BiScS3 in Pnma, temperature: 200 by Boltzmann equation in PET-MAD, on a structure that the potential relaxed and DFT didn't → proportion of lattice thermal conductivity due to interband phonon tunnelling at 200 K (Boltzmann transport, machine-learned interatomic potential) 30 %, 4ph share of the total scattering rate of heat-carrying phonons at 200 K (phonon BTE with an ML potential) 12 %, Λ50 at 200 K (phonon BTE, MLIP) 2.5 nm
Rb3MoO4F in R3m, temperature: 200 by Boltzmann equation in PET-MAD, on a structure that the potential relaxed and DFT didn't → proportion of lattice thermal conductivity due to interband phonon tunnelling at 200 K (Boltzmann transport, machine-learned interatomic potential) 20 %, 4ph share of the total scattering rate of heat-carrying phonons at 200 K (phonon BTE with an ML potential) 26 %, Λ50 at 200 K (phonon BTE, MLIP) 5.9 nm